Computed values

| Crystal | Symmetry | Case | Theory | Remark | Result | expt. |
|---|---|---|---|---|---|---|
| CdGa$_{4}$MgO$_{8}$ | F-43m | under biaxial strain of +2% in the (001) plane | PBE | - | theoretical density 5.572 g/cc; average nearest-neighbor distance 2.021 Å; minimum distance from Mg to its nearest neighbors 2.051 Å; longest center-to-vertex distance in the Mg coordination polyhedron 2.051 Å; (001) out-of-plane strain -2.600 % | - |
| rutile HfO$_{2}$ | P4$_{2}$/mnm | - | PBE | - | theoretical density 9.181 g/cc; average nearest-neighbor distance 2.095 Å; lattice parameter along the a axis 4.860 Å; c-axis lattice parameter 3.224 Å; avg. NN distance at the Hf site (6 neighbors) 2.096 Å | HfO2 (tetragonal, P42/nmc): density = 10.01 g/cm³ |
| GaLiO$_{2}$ | P4mm | - | r²SCAN+rVV10 | - | theoretical density 3.494 g/cc; average nearest-neighbor distance 1.882 Å; lattice parameter along the a axis 3.762 Å; c-axis lattice parameter 3.650 Å; avg. NN distance at the Li site (4 neighbors) 1.883 Å | GaLiO2 (orthorhombic, class 2mm, Pna21): density = 4.19 g/cm³ |
| Co$_{3}$Ru$_{2}$W | P3m1 | - | PBEsol | - | theoretical density 12.58 g/cc; average nearest-neighbor distance 2.500 Å; lattice parameter along the a axis 2.650 Å; c-axis lattice parameter 12.21 Å; avg. NN distance at the W site (12 neighbors) 2.651 Å | - |
| MoS$_{2}$Se$_{2}$Ti | P3m1 | - | PBE+D3(BJ) | - | theoretical density 5.329 g/cc; average nearest-neighbor distance 2.451 Å; lattice parameter along the a axis 3.287 Å; c-axis lattice parameter 12.19 Å; avg. NN distance at the Ti site (6 neighbors) 2.472 Å | - |
| CsCl-type MgPd | - | - | PBE | - | theoretical density 6.700 g/cc; average nearest-neighbor distance 2.761 Å; lattice parameter along the a axis 3.188 Å; avg. NN distance at the Pd site (8 neighbors) 2.761 Å | a = 3.17 Å (B2) |
| Ge$_{2}$Se$_{3}$Sn$_{2}$Te$_{3}$ | Cm | - | LDA | - | theoretical density 6.612 g/cc; average nearest-neighbor distance 2.738 Å; lattice parameter along the a axis 18.88 Å; unit-cell edge length b 4.018 Å; c-axis lattice parameter 6.719 Å; angle β between the conventional lattice vectors a and c 98.98 deg | - |
| CSi | P-6m2 | - | PBE | - | theoretical density 3.648 g/cc; average nearest-neighbor distance 2.094 Å; lattice parameter along the a axis 2.860 Å; c-axis lattice parameter 2.576 Å; shortest Si nearest-neighbor distance 2.094 Å | CSi (4H, P63mc): density = 3.21 g/cm³ |
| In2GaAlS6 | No. 187 | - | PBE | - | theoretical density 4.016 g/cc; average nearest-neighbor distance 2.461 Å; lattice parameter along the a axis 3.997 Å; c-axis lattice parameter 15.50 Å; mean first-shell distance at the S site 2.497 Å | - |
| AuInO | Cmme | - | PBEsol | - | theoretical density 9.210 g/cc; average nearest-neighbor distance 2.119 Å; lattice parameter along the a axis 6.199 Å | - |
| LaO$_{4}$PbSc | I4mm | - | PBEsol | - | theoretical density 7.451 g/cc; average nearest-neighbor distance 2.133 Å; lattice parameter along the a axis 3.912 Å; c-axis lattice parameter 13.25 Å; mean first-shell distance at the Pb site 2.165 Å | - |
| PtSe$_{4}$W | P-3m1 | - | rev-vdW-DF2 | - | theoretical density 8.977 g/cc; average nearest-neighbor distance 2.544 Å; lattice parameter along the a axis 3.568 Å; c-axis lattice parameter 11.66 Å; avg. NN distance at the W site (6 neighbors) 2.589 Å | - |
| Mg$_{2}$Te$_{5}$Zn$_{3}$ | R3m | - | PBE | - | theoretical density 4.655 g/cc; average nearest-neighbor distance 2.705 Å; lattice parameter along the a axis 4.452 Å; c-axis lattice parameter 55.05 Å; avg. NN distance at the Te site (4 neighbors) 2.736 Å | - |
| GeN$_{4}$Si$_{2}$ | P2$_{1}$/m | - | r2SCAN | - | theoretical density 3.980 g/cc; average nearest-neighbor distance 1.744 Å; lattice parameter along the a axis 7.726 Å; unit-cell edge length b 2.961 Å; c-axis lattice parameter 7.762 Å; angle β between the conventional lattice vectors a and c 119.7 deg | - |
| SnSi2O6 | C222 | - | r2SCAN | - | theoretical density 3.091 g/cc; average nearest-neighbor distance 1.646 Å; lattice parameter along the a axis 5.188 Å; unit-cell edge length b 9.555 Å; c-axis lattice parameter 5.870 Å; avg. NN distance at the Sn site (4 neighbors) 1.923 Å | - |
| Bi$_{2}$SeTe$_{2}$ | R3m | - | PBE+D3(BJ) | - | theoretical density 7.895 g/cc; average nearest-neighbor distance 3.023 Å; lattice parameter along the a axis 4.309 Å; c-axis lattice parameter 29.52 Å; avg. NN distance at the Bi site (6 neighbors) 3.106 Å | Bi2SeTe2 (kawazulite, R-3m): density = 8.08 g/cm³ (calculated from X-ray cell) |
| InGaP2 | P3m1 | - | PBEsol | - | theoretical density 4.511 g/cc; average nearest-neighbor distance 2.405 Å; lattice parameter along the a axis 3.986 Å; c-axis lattice parameter 6.593 Å; avg. NN distance at the P site (4 neighbors) 2.453 Å | - |
| Hg$_{2}$SSe | R3m | - | PBEsol | - | theoretical density 7.808 g/cc; lattice parameter along the a axis 4.251 Å; avg. NN distance at the Hg site (4 neighbors) 2.607 Å | - |
| CdCuO$_{3}$Zn | P4mm | - | r²SCAN+rVV10 | - | theoretical density 6.408 g/cc; average nearest-neighbor distance 2.029 Å; lattice parameter along the a axis 3.927 Å; c-axis lattice parameter 9.723 Å; avg. NN distance at the Cu site (4 neighbors) 1.984 Å | - |
| CoMnPd | I4mm | - | PBE | not the ground state | theoretical density 9.002 g/cc; average nearest-neighbor distance 2.589 Å; lattice parameter along the a axis 2.729 Å; c-axis lattice parameter 10.91 Å; avg. NN distance at the Mn site (12 neighbors) 2.684 Å | - |
| N$_{5}$TaTi$_{4}$ | P-6m2 | - | PBEsol | - | theoretical density 7.498 g/cc; average nearest-neighbor distance 2.142 Å; lattice parameter along the a axis 2.888 Å; c-axis lattice parameter 13.56 Å; avg. NN distance at the Ti site (6 neighbors) 2.142 Å | - |
| AlAuO$_{2}$ | P4/mmm | - | PBE+D3(BJ) | - | theoretical density 8.439 g/cc; average nearest-neighbor distance 2.015 Å; lattice parameter along the a axis 3.611 Å; c-axis lattice parameter 3.862 Å; avg. NN distance at the Al site (4 neighbors) 1.806 Å | - |
| HfZr2GeSe8 | Pmm2 | - | PBE | - | theoretical density 4.979 g/cc; average nearest-neighbor distance 2.593 Å; lattice parameter along the a axis 3.730 Å; unit-cell edge length b 5.296 Å; c-axis lattice parameter 17.99 Å; avg. NN distance at the Se site (2 neighbors) 2.625 Å | - |
| GeO$_{7}$SiY$_{2}$ | Cm | - | PBEsol | - | theoretical density 4.376 g/cc; average nearest-neighbor distance 1.783 Å; lattice parameter along the a axis 6.912 Å; unit-cell edge length b 9.043 Å; c-axis lattice parameter 4.846 Å; angle β between the conventional lattice vectors a and c 102.0 deg | - |